DFT results

1. β-(Al0.25Ga0.75)2O3/β-Al0.75In0.25GaO3 heterojunction (substrate: β-(Al0.25Ga0.75)2O3(010)): a dielectric-dependent hybrid + SOC barrier height for electrons going from β-(Al0.25Ga0.75)2O3 to β-Al0.75In0.25GaO3 0.024 eV, computed bandgap of β-(Al0.25Ga0.75)2O3 5.583 eV, computed bandgap of β-Al0.75In0.25GaO3 5.611 eV
2. MoPd in contact with a-HfO2: r2SCAN (remark: a learned potential made the glass; this method failed a lab check: effective work function on HfO₂) effective work function 4.317 eV
3. ZrIr2/ZnO(10-10): r2SCAN interfacial energy per unit area (γ_int) -0.17 J/m²
4. crystalline RuTi in contact with a-HfO2, with 4.5 O/nm² at the interface: r²SCAN with HSE06 band edges (remark: a learned potential made the glass; doubtful) hole Schottky barrier 3.887 eV